DFT results

* Ag₂Sb₂MnTe₆ [C2/m]: r²SCAN+rVV10 net magnetization 0.35 μB per atom
* Nb₂Co₄Si₃ [P3̄m1]: SevenNet-l3i5 (machine-learned potential) (remark: doubtful: it relaxed to a cell whose proportions differ from the given one's by over 8%) mean atomic volume 12.8 Å³/atom
* Ni₃Fe [Pmmn]: PBEsol net magnetization 1.13 μB per atom; vs experiment: Ni3Fe (Cu3Au type, Pm-3m): saturation moment per atom = 1.2 μB (ordered, approximate)
* Sn₄GeSiC₂ [Pm], at p = 4 GPa: r²SCAN mean atomic volume 21.1 Å³/atom